{"compound": "a-SiO2 (4.1 OH/nm²)", "system": "C atom (in C6H20AlN3; bonded to 3 H and N; C-N 1.49 Å; one of 4 alike) of reacted Al(NMe2)3 (turned into C6H20AlN3 (with H2 from the slab, on O)), adsorbate coverage of 0.69 per nm²", "method": "HSE06 ΔSCF on r2SCAN+rVV10 geometries", "remark": "not checked against measurements; one small patch, and a learned potential made the glass; the surface is metastable, as it has a lower form; other products may be lower", "C 1s core-level shift (CLS) with respect to carbon bonded to 3 H and one N in the free tris(dimethylamido)aluminium molecule [eV]": 0.85}
{"compound": "GaN:Be (layered hexagonal, planarity enforced, Be = 18.8% of cations, compensating V_N = 6.25% of N sites)", "system": "zero stress, one Ga39Be9N45 special quasirandom structure (SQS)", "method": "GGA-PBEsol", "remark": "the same calculation in HSE06 missed its lab check", "calculated Eg (counting any defect levels) [eV]": 1.0}
{"compound": "vapor-phase SiH(OH)2 splitting into neutral SiH(OH) and OH fragments", "method": "ωB97M-V//ωB97X-D3(BJ)", "remark": "not checked against measurements", "BDE at 0 K [eV]": 3.80}
{"compound": "AlN in the flat-layer P6_3/mmc-type hexagonal structure (planarity imposed), 4.17% of cation sites occupied by B", "system": "in-plane cell vectors of the wurtzite phase's (0001) plane scaled by +1% biaxial strain, one special quasi-random Al46B2N48 cell", "method": "r2SCAN+rVV10", "remark": "not checked against measurements", "energy referenced to the wurtzite film [meV per formula unit]": 358.2}
{"compound": "NbCl5 adsorbed on the clean Ru(0001) surface", "system": "0.99 intact molecules per nm²", "method": "r2SCAN+rVV10", "shortest adsorbate–surface Nb–Ru distance [Å]": 2.47, "shortest adsorbate–surface Cl–Ru distance [Å]": 2.42, "largest Δr(Nb–Cl) upon adsorption [Å]": 0.370}
{"compound": "bcc-Mo(110)/TaN/bcc-Mo(110) with a roughly 10 Å melt-quenched TaN layer", "system": "lowest total energy among 3 small samples, stack order bottom → top, close-packed rows aligned parallel", "method": "r2SCAN + Landauer transport", "remark": "this method missed its lab check on sharp joins of pure metals; a learned potential made the glass", "specific resistance (resistance × area) [fΩ m²]": 4.32, "electron reflection coefficient R (mean) [%]": 83.3, "area-normalized Landauer conductance [×10¹⁵ S/m²]": 0.1928}
{"compound": "[Fe(NH2OH)3(H2O)3]3+ (solvent: water)", "system": "octahedral, sextet, ligand bound by 3 O on N, protonated at amine N ×3; ligand, in any protonation state: hydroxylamine", "method": "B3LYP-D4/C-PCM with no outer waters", "r(O–H) for the most positive H [Å]": 0.973, "zero-point energy correction [kJ/mol]": 542.8, "Fe coordination number": 6}
{"compound": "D019 Ni3Sn", "method": "r2SCAN + spin-orbit coupling", "remark": "not checked against measurements", "ballistic conductance per unit area across the (0001) plane [×10¹⁵ S/m²]": 0.808, "ballistic conductance per unit area across the (10-10) plane [×10¹⁵ S/m²]": 0.431, "ballistic conductance per unit area across the (11-20) plane [×10¹⁵ S/m²]": 0.451, "ballistic conductance per unit area across the (10-11) plane [×10¹⁵ S/m²]": 0.660, "mean ballistic G/A, averaged over all planes [×10¹⁵ S/m²]": 0.578}
{"compound": "Ir(211): cyclo[CCCH2CH2CCH(O)CH2CH2]* → cyclo[CCCH2CH2CH(O)CCHCH2]* + H*", "method": "harmonic transition-state theory on rev-vdW-DF2", "remark": "this method missed its lab check on barriers", "log10(k1/s⁻¹), forward step, T = 200 °C": 9.0, "log10(k1/s⁻¹), forward step, T = 300 °C": 9.8, "log10(k1/s⁻¹), forward step, T = 400 °C": 10.3, "log10 of the reverse rate coefficient in s⁻¹ per surface site at 300 °C, for unit coverages of the reacting species": 3.5}
{"compound": "Al2O3-on-GaN heterostructure with (0001) substrate orientation", "system": "O atom (bonded to 3 Al at 1.77 to 1.84 Å; 3.3 Å into the amorphous Al2O3 from the interface at the N face (000-1) of GaN) in a stack", "method": "HSE06 ΔSCF", "remark": "atoms' shifts narrowly missed their lab check; one small model of the interface; the glass has partly ordered", "O 1s core-level shift with respect to the mean binding energy in the a-Al2O3 interior [eV]": -0.37}
{"compound": "amorphous In-Ga-Zn-O (In:Ga:Zn = 2:1:1)", "system": "In atom (bonded to 5 O at 2.09 to 2.23 Å), sample 7, generated by quenching, no defect introduced", "method": "r2SCAN with semicore states", "remark": "such values missed their lab check, which had only other elements; a learned potential made the glass", "¹¹⁵In quadrupolar coupling constant C_Q [MHz]": 204}
{"compound": "rearranged form of amorphous InGaZnO4 with OH", "system": "recoil ejection of OH from the surface, kick along the outward normal to the group OH as a whole, which has 1 O-Ga bond to the surface and whose O lies 1.33 Å below the highest atom, 1.16 nm² cell at 0 K, one trajectory after a recoil of 5.413 eV", "method": "r2SCAN molecular dynamics", "remark": "a learned potential made the glass", "net spin moment inside the atomic spheres of the OH at 7.06 fs [Bohr magnetons]": 0.00, "net spin moment inside the atomic spheres of the OH at 15.08 fs [Bohr magnetons]": 0.00, "net spin moment inside the atomic spheres of the OH at 24.05 fs [Bohr magnetons]": 0.00, "net spin moment inside the atomic spheres of the OH at 36.05 fs [Bohr magnetons]": 0.46, "net spin moment inside the atomic spheres of the OH at 51.05 fs [Bohr magnetons]": 0.59, "net spin moment inside the atomic spheres of the OH at 69.05 fs [Bohr magnetons]": 0.66}
{"compound": "C6H6 on Mo/N-terminated β-Mo2N(001)", "method": "optB88-vdW//rev-vdW-DF2", "remark": "the same calculation in rev-vdW-DF2 missed its lab check on binding energies", "Gibbs free energy change on adsorption (harmonic) at 200 °C and 10 Pa [eV]": -1.26, "Gibbs free energy change on adsorption (harmonic) at 300 °C and 10 Pa [eV]": -1.00, "Gibbs free energy change on adsorption (harmonic) at 400 °C and 10 Pa [eV]": -0.74}
{"compound": "the reaction MoCp(NO)* → Mo(NO)* + (Cp)* on Mo(110)", "method": "rev-vdW-DF2", "remark": "this method puts whole depositions too far uphill; a ligand is bound by another atom than usual", "reaction energy with each species adsorbed separately [eV]": 0.12}
{"compound": "gas-phase dissociative electron attachment e⁻ + Cu(OH)(dmap) → Cu(dmap) + OH⁻", "system": "dmap: 1-dimethylamino-2-propoxo", "method": "PBE0-D3(BJ)//ωB97X-D3(BJ)", "remark": "not checked against measurements", "thermochemical threshold at 0 K [eV]": 1.80}
{"compound": "gaseous WMe6", "system": "name: hexamethyltungsten", "method": "ωB97X-D3(BJ)", "net atomic charge of tungsten in the Hirshfeld scheme [e]": 0.64, "least positive q_Hirshfeld on one Me ligand [e]": -0.11, "q_max (Hirshfeld, single CH3 ligand) [e]": -0.10}
{"compound": "superlattice of alternating rutile TiO2 and ZrO2 layers in the (100) orientation", "system": "space group P2, 5 then 1 cation planes repeated, stress-free, crystal axes of the rutile prototype", "method": "PBEsol on r2SCAN+rVV10 geometries", "remark": "not checked against measurements; the rutile cell can't hold a distortion that may lower it", "average oxygen Born charge along a [e]": -3.08, "avg. O Born effective charge (BEC, bb component) [e]": -3.10, "average c-axis Born charge of oxygen [e]": -3.61}
{"compound": "amorphous In-Ga-Zn-O (In:Ga:Zn = 3:1:2)", "system": "O atom (bonded to 2 In, 1 Ga and 1 Zn; to 2 In and 1 Ga without the defect; 3.46 Å from the defect) at an O vacancy (charge 0; the missing O was bonded to 1 In, 2 Ga and 1 Zn; nearest metals In at 1.7 Å, Ga at 2.0 Å, Zn at 2.1 Å, Ga at 2.2 Å and In at 3.7 Å)", "method": "HSE06 on r2SCAN geometries", "remark": "such values missed their lab check; a learned potential made the glass; it may ionize in a larger cell", "¹⁷O quadrupole coupling constant (C_Q) [MHz]": 5.03}
{"compound": "amorphous-phase Al2SiO5", "system": "one triplet O2 molecule, lowest-energy site in one cell, centered 2.72 Å from the nearest atom of the pristine glass, shortest contact O–Al 2.67 Å", "method": "PBE0-D3(BJ) on r2SCAN+rVV10 geometries", "remark": "not checked against measurements; a learned potential made the glass; the search can miss sites where the gas takes an electron or reacts", "solution energy (relative to the free gas, negative if bound) [eV]": -0.17}
{"compound": "GaAs (F-43m) at a substitutional Be doping level of 8.1×10²⁰ cm⁻³ (Ga-site dopant fraction x = 3.7%)", "system": "periodically doped with neutral impurities, r2SCAN cell parameters from before doping, excluding SOC", "method": "HSE06 on r2SCAN geometries", "remark": "this method missed its lab check", "calculated energy gap change of the dopant-free host with an equal number of holes in a homogeneous neutralizing background [eV]": -0.024, "increase in the optical gap ΔEg,opt (undoped host, equal hole density in jellium) [eV]": 0.465, "m*_opt (undoped host + jellium, same hole concentration) [m₀]": 0.404, "unscreened plasma energy of the pristine host with as many holes and a uniform compensating background charge [eV]": 1.67}
{"compound": "third intermediate in the aqueous cleavage of the Si-O bond of Si(OSiH3)F2-OSiH3 (a cluster model of SiO2) by NH2OH (by its O)", "system": "3 further explicit waters, etchant at 1 mol/L, associative path; at this point: adduct", "method": "B3LYP-D4/C-PCM", "length of the Si–O bond to the leaving group [Å]": 1.738}
{"compound": "the aqueous cleavage of the Ga-As bond of Ga(OH)2(H2O)-AsH2 (a cluster model of GaAs) by HF2⁻", "system": "3 further explicit waters, etchant at 1 mol/L, a path on which the metal first binds the new group", "method": "ωB97M-V/SMD//B3LYP-D4", "remark": "this method missed its lab check; in ωB97M-V/SMD it lies below a neighboring minimum, so is no barrier from that side; the vibrations don't confirm a saddle; includes the metal's uptake of water; the metal may hold too few waters", "Gibbs free energy change from the isolated reactants to transition state 3 (gallium–arsenic bond scission) at 25 °C [kJ/mol]": 2.7}
{"compound": "amorphous Ga-Zn oxide (Ga:Zn = 1:5)", "system": "Zn atom (bonded to 3 O and 1 H; to 4 O without the defect; 1.84 Å from the defect) at an O vacancy holding one H (charge -1; as H on metal; the missing O was bonded to 4 Zn; nearest metals Zn at 1.8 Å, Zn at 1.8 Å, Zn at 2.2 Å, Zn at 2.7 Å and Zn at 3.3 Å)", "method": "HSE06 on r2SCAN geometries", "remark": "such values missed their lab check; a learned potential made the glass; metals trap two of the electrons, and in HSE06 such forms are almost never as stable as charge +1", "⁶⁷Zn quadrupole coupling constant (C_Q) [MHz]": 16.6}
{"compound": "bare RuAl(110)", "system": "Si atom (in C2H6FSi; bonded to F and 2 C, and to Ru of the surface) of reacted SiMe3F (split into C2H6FSi (on Ru) and CH3 (on Ru)), coverage 1.00 per nm²", "method": "r2SCAN ΔSCF on r2SCAN+rVV10 geometries", "remark": "its lab check passed, but had no case like this; other products may be lower", "Fermi-referenced Si 2p3/2 XPS binding energy calibrated to a single measured peak [eV]": 100.25}